First-principles data

monoclinic Pt<sub>3</sub>SeS<sub>5</sub> [#8], sheet, 1 monolayer | rVV10 | E<sub>form</sub> -0.33 eV per atom
orthorhombic ScAu<sub>3</sub> [#59] | PET-OMat-S (machine-learned potential) (remark: without LO-TO splitting) | ω<sub>max</sub>(Γ) 202 cm-1
orthorhombic Sr<sub>2</sub>Pt<sub>3</sub>AuGa<sub>4</sub> [#21], Ge-on-Ga substitution (Ge<sub>Ga</sub>) (site 1 of 3), site fraction 1/12 | DFT-r2SCAN | electronic DOS in a window of about ±0.4 eV centered on the Fermi energy 0.444 states/eV per atom
orthorhombic MnAlGe [#62], (1 0 0) slab, 12.4 Å thick film | r²SCAN+rVV10 | largest local magnetic moment (spin contribution) 3.802 μ_B
hexagonal TiCoSi [#189], Nb-on-Ti substitution (Nb<sub>Ti</sub>), site fraction 1/9 | DFT-r2SCAN (remark: doubtful: the average over energy may be far from the value at the Fermi level itself, and can even change the other way) | electronic DOS in a window of about ±0.4 eV centered on the Fermi energy 0.649 states/eV per atom
orthorhombic BeZn<sub>7</sub>Te<sub>8</sub> [#38], In-on-Zn substitution (In<sub>Zn</sub>) (site 1 of 4), site fraction 1/14 | DFT-r2SCAN | calculated widest DOS gap near the Fermi level E<sub>F</sub> 1.296 eV | calculated energy of the lowest unoccupied state relative to the highest occupied state 0.000 eV
LaCoNiAs2 [Cmme] | DFT-PBEsol | electronic DOS in a window of about ±0.4 eV centered on the Fermi energy 0.613 states/eV per atom
orthorhombic Pt<sub>2</sub>PdAl [#69] | DFT-r2SCAN | electronic DOS in a window of about ±0.4 eV centered on the Fermi energy 0.521 states/eV per atom
tetragonal Y<sub>2</sub>Pd<sub>2</sub>Al [#127] | DFT-PBEsol | calculated band gap 0.00 eV
orthorhombic KLiCu<sub>2</sub>Br<sub>4</sub> [#23], (0 0 1) slab, 12.5 Å thick film | DFT-PBEsol | E<sub>surf</sub> 0.09 J m-2
trigonal Co<sub>2</sub>Ga<sub>2</sub>Sn [#164] | DFT-PBEsol | electronic DOS in a window of about ±0.4 eV centered on the Fermi energy 0.738 states/eV per atom
rhombohedral Co<sub>3</sub>Sn<sub>2</sub>Se<sub>2</sub> [#166], Ga-on-Sn substitution (Ga<sub>Sn</sub>) (8-fold site), site fraction 1/8 | DFT-PBEsol (remark: doubtful) | net μ<sub>spin</sub> per cell 2.341 μ_B